Calculated properties

## bare Mo(110), ordered monolayer of the amine C10H6F17N (R-NH2 → RNH2*, R = 1H,1H,2H,2H-perfluorodecyl)
BEEF-vdW on rev-vdW-DF2 geometries results
remark: this kind of calculation missed its lab check
grafting density giving the lowest per-molecule energy (of 2.38, 2.86 and 3.58): 2.38 molecules/nm²

## W(110) (clean surface), ordered monolayer of the carboxylic acid C3H6O2 (R-COOH → RCOO* + ½ H2, R = ethyl)
BEEF-vdW on rev-vdW-DF2 geometries results
remark: this kind of calculation missed its lab check; at one density or more, a carboxylate has bent over, and binds through its carbon too
grafting density giving the lowest per-molecule energy (of 3.54, 4.04 and 4.72): 4.72 molecules/nm²